Simulation summary

DFT-r2SCAN predicts that NaTaO3 [R-3] has a highest zone-center phonon frequency of the computed cell of 797.1 1/cm.

PET-OMat-S (machine-learned potential) predicts that cubic Mg₄Se₃S [Pm-3m] has a highest zone-center phonon frequency of the computed cell of 228.4 1/cm and an alloy formation enthalpy from the Fm-3m parent compounds MgS and MgSe of 16.40 meV per atom.

DFT-PBEsol predicts that hexagonal Ca₃Ag₃AsP₂ [P-6] has a highest zone-center phonon frequency of the computed cell of 260.0 1/cm and an alloy formation enthalpy from the P-62m parent compounds CaAgAs and CaAgP of 3.667 meV per atom.

DFT-r2SCAN gives half-Heusler lithium zinc arsenide [F-43m] a highest zone-center phonon frequency of the computed cell of 378.9 1/cm.